cubic BAs (space group F-43m), interstitial W by DD-RSH-CAM (remark: a lower state may be missing; this method missed its lab check) -> lowest stable charge state 0.00 e